With r²SCAN-D4//ωB97X-D3(BJ), we obtain for gaseous Mn(CF3)(CO)4⁺ (doublet, cation of: tetracarbonyl(trifluoromethyl)manganese) (remark: a ground state's spin is unsure) an electronic energy of the quartet relative to the doublet of 0.53 eV and an electronic energy of the sextet relative to the doublet of 1.22 eV.

Calculations on an O vacancy near the interface of SiO2 on the polar faces of GaN (3.0 Å into the amorphous SiO2 from interface 1, the Ga face, (0001), of GaN against SiO2, total charge 0, reaction: Si-Si + H2O → Si-OH + H-Si) with HSE (remark: one path at one site in one model; may include a change elsewhere in the stack; not checked against measurements) yield an energy of the initial state relative to the neutral site alone and H2O in the gas of -0.52 eV, an energy of the transition state relative to the neutral site alone and H2O in the gas of 0.58 eV and an energy of the final state relative to the neutral site alone and H2O in the gas of -1.21 eV.